{"compound": "amorphous GeSe", "system": "reaction Ge-Se + CH3OH → Ge-OCH3 + H-Se of one molecule with one Ge-Se bond, at one 2.4 Å bond picked as typical, with the attacked Ge bonded to 2 Se and 2 Ge, and the leaving Se to 2 Ge at an angle of 96° to the bond", "method": "rev-vdW-DF2 on r2SCAN+rVV10 geometries", "remark": "the same calculation in r2SCAN+rVV10 missed its lab check on reaction energies; a learned potential made the glass; the search may have missed a lower form", "reaction energy (from the free gas and the empty glass, negative if favourable) [eV]": 1.21}